According to ωB97X-D3(BJ), gaseous TeOCl2⁺ (doublet, cation of: dichlorooxotellurium) has a Te–O interatomic distance of 1.899 Å, a center-to-ligand Te-Cl separation of 2.235 Å, a ∠Cl–Te–Cl of 99 deg and a Cl-Te-O bond angle of 98 deg. According to ωB97X-D3(BJ), gaseous Te(OMe) (name: methoxotellurium) has a Te–O interatomic distance of 1.937 Å. According to ωB97X-D3(BJ), gaseous Te(OH)⁻ (singlet, anion of: hydroxotellurium) has a Te–O interatomic distance of 2.059 Å.